Simulation summary

When the (10-10) face of NiAs-type PtSn in #194 (7.1 Å thick film) is calculated with optB88-vdW, the density of states within about 0.2 eV of the Fermi energy is 0.508 states/eV per atom.
When TaWO4 in #65 is calculated with PBEsol, the a-axis length is 7.008 angstrom, the b-axis lattice constant is 7.051 angstrom, the unit-cell edge length c is 2.757 angstrom, the ρ is 10.45 g/cc, the average nearest-neighbour interatomic distance is 1.992 angstrom and the min. internuclear distance is 1.972 angstrom.
When GaAl2 in #139 is calculated with LDA (remark: doubtful), the mean Fermi speed is 11.64 10⁵ m/s.
We ran PBE+D3(BJ) on a two-dimensional structure of WSSe in #164 (2-layer slab) and found that its average nearest-neighbour interatomic distance is 2.453 angstrom, its distance between the outermost atomic planes is 9.445 angstrom and its mean spacing of neighbouring layers is 6.127 angstrom.